Within DFT-HSE06, monoclinic ZnAl$_{2}$SnN$_{4}$ (No. 7) is found to have a BTE-calculated a-axis lattice thermal conductivity κ$_{L}$ at room temperature at the HSE06 level of 57.37 W/m·K, a lattice contribution to the thermal conductivity along b at room temperature (Boltzmann transport, HSE06 hybrid functional) of 54.53 W/m·K, a lattice thermal conductivity along the c axis at room temperature (BTE, HSE06) of 57.13 W/m·K, a phonon mean free path at which the normalized cumulative κ$_{L}$ reaches 0.5 (BTE with HSE06, T = 300 K) of 719.6 nm, an average isotopically pure lattice thermal conductivity at room temperature (BTE, HSE06) of 59.41 W/m·K and a proportion of heat-carrying phonon scattering due to 4-phonon interactions at room temperature (Peierls-Boltzmann equation, HSE06 hybrid functional) of 3.1 %.
Within DFT-r2SCAN, orthorhombic Sr$_{2}$OI$_{2}$ (No. 72) is found to have a conduction-band density of states effective mass of 0.54 m_e, a hole density-of-states effective mass of 3.55 m_e, a minimum energy separation to the next conduction band for states near the CBM of 1.10 eV, a minimum directional electron effective mass of 0.43 m_e, a heaviest principal electron mass of 0.88 m_e and an energy of the lowest opposite-spin conduction state above the conduction band minimum of 0.00 eV.
Within DFT-r2SCAN, rhombohedral CdAlGe$_{3}$Si$_{3}$AsS(10$\bar{1}$1) surface (No. 160) (remark: may be polar) is found to have a surface energy of 1.11 J/m^2.
rhombohedral Zr$_{5}$S$_{8}$ (No. 166) was studied in DFT-r2SCAN, where its net spin moment equals 0.00 μB/atom.
orthorhombic RbKZn$_{3}$Te$_{4}$ (No. 46) was studied in r2SCAN+rVV10, where its mass per unit volume equals 4.86 g cm⁻³, its energy relative to competing phases equals 11 meV atom⁻¹ and its cohesive energy (E$_{coh}$) equals 2.67 eV per atom.
tetragonal BaCuSbF (No. 129) was studied in r2SCAN+rVV10, where its ΔE$_{f}$ equals -1.90 eV per atom.
monoclinic HfSnO$_{4}$ (No. 13) was studied in DFT-r2SCAN, where its a-axis lattice thermal conductivity at room temperature (r2SCAN, phonon BTE) equals 16.69 W/m·K, its BTE-calculated b-direction phonon thermal conductivity κ$_{ph}$ at room temperature in r2SCAN equals 12.52 W/m·K, its lattice thermal conductivity κ$_{L}$ in the c direction at room temperature from the phonon BTE with the r2SCAN functional equals 18.45 W/m·K, its mean free path above which phonons carry half of the heat at room temperature (Boltzmann transport, r²SCAN) equals 77.2 nm, its r2SCAN-BTE orientationally averaged lattice thermal conductivity at room temperature in the isotopically pure limit equals 16.07 W/m·K and its four-phonon contribution to the total scattering rate of heat-carrying phonons at room temperature (BTE, r2SCAN) equals 2.7 %.
triclinic Fe$_{2}$TiO$_{5}$ (ferric titanate) (No. 2) was studied in r2SCAN+U, where its lowest zone-centre optical mode frequency equals 111 cm⁻¹.
Within DFT-PBEsol, Cu5Te4 (Pmm2) is found to have a shear modulus of elasticity of 22 GPa and a Young's modulus E of 57 GPa.
orthorhombic Sr$_{3}$Ti$_{3}$O$_{8}$ (No. 65) was studied in DFT-r2SCAN, where its volume per atom equals 12.8 A^3/atom.
Within r2SCAN+rVV10, hexagonal RaNiSe$_{3}$ (No. 194) is found to have a volume per atom of 25.1 A^3/atom.
orthorhombic TiWO$_{4}$ (No. 63) was studied in r2SCAN+rVV10, from the Fermi surface, where its average plasma frequency ω$_{p}$ equals 2.11 eV.
rhombohedral Ba$_{4}$O$_{3}$(01$\bar{1}$8) surface (No. 166) was studied in r2SCAN+rVV10, where its work function Φ equals 2.59 eV.
Within DFT-r2SCAN, orthorhombic MnCo$_{2}$B$_{4}$ (No. 71) is found to have a largest local moment of 2.41 μB, a magnetisation μ$_{0M}$ of 0.00 T, a magnitude of the spin polarization at the Fermi level of 0.00 % and a min(E$_{non}$-FM) − E$_{FM}$ of -81.6 meV per magnetic atom.
Within DFT-r2SCAN, NdB3O6 (C2/c) is found to have a maximum phonon frequency ω$_{max}$ at the Gamma point (no NAC) of 1447 cm⁻¹, a Raman scattering efficiency of the strongest peak above 50 cm⁻¹ of 21.1 10⁻⁹ per cm and steradian, an integrated intensity of the strongest Raman mode normalized to the total spectral area of 15 % and a total Raman dS/dΩ (non-LO modes with ω > 50 cm⁻¹) of 144.1 10⁻⁹ per cm and steradian.
Within DFT-r2SCAN, tetragonal CuAlOSe (No. 129) is found to have a second-largest principal plasma energy ħω_p as a fraction of the largest of 1, a solar absorptance α$_{s}$ (flat surface) of 65 %, a light transmittance τ$_{v}$ of a layer of thickness 200 nm under daylight illumination of 0.00 %, a negative of the ratio of the real to the imaginary part of the permittivity at 555 nm of 0.00, a reflectance R at λ = 555 nm of 37 % and a reflectance contrast between polarisations at 555 nm of 4 points.